compound	symmetry	case	functional	remark	principal ¹⁴N hyperfine value (smallest in size) [MHz]	principal ¹⁴N hyperfine value (middle in size) [MHz]	principal ¹⁴N hyperfine value (largest in size) [MHz]	core-polarization part of the isotropic ¹⁴N hyperfine coupling [MHz]
wurtzite GaN	P63mc	Mn on Ga's site next to Zn on Ga's site, charge +1, spin 1, about Cs symmetry, nucleus: N with 1 Mn at 1.75 Å, 2 Ga at 2.02 Å and 1 Zn at 2.18 Å, 1.75 Å from the atom with the most spin	HSE06	-	-0.52	-0.90	-8.29	2.21
h-BN	-	(V_B–C_B) defect complex, at the measured lattice, charge 0, spin 1, about Cs symmetry, nucleus: N with 3 B at 1.44 to 1.46 Å, 2.39 Å from the atom with the most spin	HSE06	not fully relaxed	5.49	5.50	9.30	-1.05